Calculated properties

## tBuOH adsorbed on Ru(0001), with a quarter layer of O in hcp hollows (2×2), not dissociated, surface concentration 0.99E14 cm-2
vdW-DF2 results
length of the shortest adsorbate-to-surface O-Ru bond: 2.37 angstrom